Task: estimate the rev-vdW-DF2 result for the reaction (Cp)* → cyclo[CCHCHCHCH]* + H* on Si-terminated NbSi2(10-12) (remark: not checked against measurements; the surface itself rearranges).
Answer: ΔE of reaction with adsorbates at infinite separation -0.51 eV

Task: estimate the DFT-HSE06 result for wurtzite-phase Al0.75Sc0.25N in which 2.08% of the anions are replaced by carbon and 2.08% by oxygen (stress-free, one quasi-random Al36Sc12CN46O cell) (remark: the same calculation in r2SCAN+rVV10 missed its lab check).
Answer: kt2 (electromechanical coupling) 17.7 %